crystal; space group; method; remark; result
ordered PbSn₂Te₁.₅Se₁.₅; C2/m; LDA; doubtful: it includes the strain energy of another functional's geometry; enthalpy of mixing ΔH_mix from the Immm end members PbSn₂Te₃ and PbSn₂Se₃ 14.35 meV per atom
ordered Sc₀.₇₅Al₀.₂₅N; C2/m; r²SCAN; -; "crystallographic density D_x 4.249 g/cm³; mean nearest-neighbor separation 2.164 Å; a-axis length 10.29 Å; length of lattice vector b 3.107 Å; lattice constant c 5.403 Å; angle between the a and c axes of the conventional cell 99.62 degrees"
Sc₄Sb₃S; Cmmm; HSE06; -; Debye temperature derived from elastic moduli 351.4 K
MgSiS₃; R-3; evGW0@r²SCAN; -; calculated lowest direct band-gap energy E_dir 3.334 eV
SiW; P4/nmm; PET-OMat-S (machine-learned potential); -; lowest Γ-point phonon frequency excluding acoustic modes (imaginary reported as negative) 165.1 cm^-1
Ti3GeO8; Pmmm; BEEF-vdW; -; enthalpy of formation -2.70 eV/atom
ordered InP₀.₂Sb₀.₈; I-4; HSE06; -; enthalpy of formation -0.23 eV/atom
Ga₄V₂Mg; I4/mmm; LDA; -; enthalpy of formation -0.18 eV/atom